MoNi3 [Pmmn], (001) surface, ending in 2 Ni over MoNi; DFT (r2SCAN); electron work function 4.88 eV
CdAg2SiTe2Se2 [C2], v_Si defect, in the growth regime where the defect forms most readily; r2SCAN+rVV10 with HSE06 band edges; defect formation energy E^f for a mid-gap Fermi level 2.07 eV
4H-SiC, Ga_Si-F_i pair; hybrid DFT (HSE06); pair binding energy for Fermi energy at the valence band edge (energy released on pairing) 0.31 eV; pair binding energy for Fermi energy at mid-gap (energy released on pairing) -0.33 eV; pair binding energy for Fermi energy at the conduction band edge (energy released on pairing) -0.33 eV; pair binding energy for neutral defects (energy released on pairing) 2.19 eV
UKO3 [Pm-3m], neutral v_U defect, at the U-rich extreme; r2SCAN+U; change in net magnetic moment 4 μ_B
KHg2RuBr8 [P-1]; r2SCAN+rVV10; saturation magnetization 0.033 T
Ho3LiGe2O8F2 [C2/c], Er_Ho defect, 4e site at (0, 0.71, 0.25), most favorable growth conditions for the defect; r2SCAN with HSE06 band edges (remark: further charges may be stable); defect formation energy E^f for a mid-gap Fermi level 0.00 eV
Ta3S5 [P1], (10-1) surface, ending in 5 S over 5 Ta, 5 S and Ta; DFT (r2SCAN); electron work function 5.95 eV
GaN, F migration by the vacancy mechanism, wurtzite, on N's site, paired with a vacancy of N, charge +3; RPA+ on HSE06's orbitals (remark: The guest and the vacancy have formal charges of one sign, so they may repel, and be kept together only by the definition; this method missed its lab check); (0 0 1) in-plane migration barrier 3.46 eV
UCaBa2O6 [C2/m], F_O defect, Wyckoff site 4i, x = 0.27, y = 0, z = 0.19; r2SCAN with HSE06 band edges; number of singly occupied orbitals in the +1 charge state 0.00; number of singly occupied orbitals in the 0 charge state 1
GaP, interstitial Mg diffusion, 2+ charge state; hybrid DFT (HSE06); Em (3D) 1.05 eV
ZnNiCaSi2 [I-4m2], (101) surface plane, terminated by Ca over Ni and, on the other side, terminated by Zn over Si; DFT (r2SCAN); averaged surface energy E_surf 1.28 J m⁻²; average of the principal surface stresses (mean of both faces, tension positive) 0.5 N/m
Ca2P2S6 [P21/c], v_S defect, reduced coordinates (0.27, 0.69, 0.95), position 4e; r2SCAN with HSE06 band edges (remark: further charges may be stable); ε(2+/+) − Ev 0.49 eV; Ec − ε(2+/+) 3.74 eV; ε(+/0) − Ev 0.84 eV; Ec − ε(+/0) 3.39 eV
HoAl3(BO3)4 [R32], Al on Ho's site; r2SCAN with HSE06 band edges; no-phonon line energy for hole trapping by the defect in charge state -1 6.09 eV; structural relaxation energy after a defect of charge -1 captures a hole 1.86 eV; mean phonon energy of the q → q + 1 hole-capture transition with q = -1 64 meV; lower limit of the Huang-Rhys parameter for hole capture at q = -1 28.8; classical activation energy for non-radiative capture of a hole by the defect with charge -1 2.42 eV; vertical emission energy for radiative hole capture by the -1 state 4.24 eV
ZnSe, Li_Zn-H_i pair; hybrid DFT (HSE06); metastable ε(-/2-) − Ev 1.57 eV; metastable Ec − ε(-/2-) 0.84 eV
CuLuSi [P63/mmc], (10-12) surface plane, terminated by CuSi over 2 Lu; DFT (r2SCAN); surface relaxation Δz of the outer Cu atoms (relative to the slab center, outward positive) -0.73 Å; surface relaxation Δz of the outer Si atoms (relative to the slab center, outward positive) -0.29 Å
BiMgBa2Sb [Cmc21], K_Ba defect, crystallographic site 4a located at 0, 0.2, 0.32; r2SCAN+rVV10 with HSE06 band edges; ε(0/-) − Ev 0.02 eV; Ec − ε(0/-) 1.17 eV